* orthorhombic Ag4Au4Sn (No. 44): HSE06 hybrid DFT computed E_gap 0.00 eV
* Zr2FeIn (P4/mmm), (110) surface, 8.9 Å film: HSE06 hybrid DFT computed E_gap 0.00 eV
* monoclinic GaIn2P2Sb(010) surface (No. 8), 6.3 Å thick film: HSE06 hybrid DFT computed E_gap 0.94 eV
* InBi3Te4 (I4/mmm), (100) surface, 16.0 Å film: BEEF-vdW computed E_gap 0.00 eV
* trigonal ordered HgSe0.5Te0.5 (No. 156): B1WC (remark: doubtful: the run may have ended in a false, metastable or unconverged electronic or spin state) computed E_gap 0.33 eV
* Zr2Ti2VN5 (I4mm), (110) surface, 8.7 Å film: HISS computed E_gap 0.00 eV
* tetragonal Mo8Ru(110) surface (No. 139), 6.6 Å thick film: HISS computed E_gap 0.00 eV
* double perovskite MnNiO6Sc2(010) surface, 5.3 Å thick film: HISS (remark: not the ground state) computed E_gap 3.53 eV
* tetragonal Au2V3(110) surface (No. 139), 6.5 Å thick film: HSE06 hybrid DFT computed E_gap 0.00 eV
* SnI2 (C2/m), sheet, 2 layers: HSE06 hybrid DFT computed E_gap 2.60 eV; vs measured: bulk SnI2 (C2/m): band gap = 2.4 eV
* tetragonal ordered Mg0.5Cd0.5S0.5Se0.5(110) surface (No. 123), 8.2 Å thick film: HSE06 hybrid DFT computed E_gap 0.69 eV
* tetragonal Cu2TaZn3(110) surface (No. 123), 6.0 Å thick film: HSEsol+SOC computed E_gap 0.00 eV
* Pd5Ni (R32): HSE06 hybrid DFT computed E_gap 0.00 eV
* tetragonal Cr2RuV3(101) surface (No. 123), 11.0 Å thick film: GAM computed E_gap 0.00 eV
* OZr3, (11-20) thin film, ca. 11 Å thick, outermost zirconium exchanged for titanium: GGA-PBEsol computed E_gap 0.00 eV
* La5FeAg2 (Pbam), (010) surface, 18.3 Å film: HSE06 hybrid DFT computed E_gap 0.00 eV
* Ca2CdAsBi (Cmc21), (110) surface, 8.6 Å film: HISS computed E_gap 0.90 eV
* cubic AuCu4Zr (No. 216): HLE17 computed E_gap 0.00 eV
* hexagonal La3NiRh2Sn3(10-10) surface (No. 189), 12.9 Å thick film: GGA-PBEsol computed E_gap 0.00 eV
* trigonal As2AuLaZn(11-20) surface (No. 156), 8.6 Å thick film: HSE06 hybrid DFT computed E_gap 1.04 eV
* hexagonal CeHg3 (No. 194): DFT-LDA computed E_gap 0.00 eV
* tetragonal GdSn2Zn(101) surface (No. 129), 11.9 Å thick film: HSE06 hybrid DFT computed E_gap 0.00 eV
* monoclinic CdMg2Se3 (No. 12): HSE06 hybrid DFT computed E_gap 1.39 eV
* hexagonal Li2S(11-20) surface (No. 194), 9.7 Å thick film: HSE06@PBE computed E_gap 4.20 eV